Computed values

With r²SCAN, we obtain for the (11-20) facet of ZnMg3O4 (R-3m) (4.5 Å thick film) (remark: doubtful: it includes the strain energy of another functional's geometry) a γ_surf of 2.39 J/m^2.
Calculations on the (100) facet of Ga2In3PAs4 (Imm2) (6.3 Å thick film) with DFT-LDA (remark: doubtful: it includes the strain energy of another functional's geometry) yield a γ_surf of 0.74 J/m^2.
With GGA-PBEsol, we obtain for the (11-20) facet of TaTiC (R3m) (7.7 Å thick film) a γ_surf of 3.48 J/m^2.
Calculations on the (001) facet of Pd3Ti2 (Cmcm) (9.1 Å thick film) with CHGNet 0.3.0 (machine-learned potential) yield a γ_surf of 0.88 J/m^2.
Calculations on the (100) facet of PdRuGe2 (P21) (9.7 Å thick film) with r²SCAN (remark: doubtful: it includes the strain energy of another functional's geometry) yield a γ_surf of 0.93 J/m^2.
Calculations on the (001) facet of reidite (ZrSiO4) (10.6 Å thick film) with PET-OMAD-S+D3(BJ) (machine-learned potential) yield a γ_surf of 1.48 J/m^2.
With PET-OMat-S (machine-learned potential), we obtain for the (11-20) facet of PbSnSSe (P3m1) (8.1 Å thick film) a γ_surf of 0.21 J/m^2.
With SevenNet-l3i5 (machine-learned potential), we obtain for the (100) facet of CoTiSi (Pnma) (12.1 Å thick film) a γ_surf of 2.21 J/m^2.
With RPBE, we obtain for the (0001) facet of beta-Sn3N4 (P63/m) (5.2 Å thick film) (remark: doubtful: it includes the strain energy of another functional's geometry) a γ_surf of 1.27 J/m^2.
With GGA-PBEsol, we obtain for the (100) surface of HfZrO4 (P21) (5.0 Å film) a γ_surf of 1.58 J/m^2.
With r2SCAN+rVV10, we obtain for the (10-10) facet of Sn2CdHgBa4 (R-3m) (6.9 Å thick film) a γ_surf of 0.65 J/m^2.
Calculations on the (100) facet of TiTaSi2 (Cmmm) (3.6 Å thick film) with GGA-PBE yield a γ_surf of 2.02 J/m^2.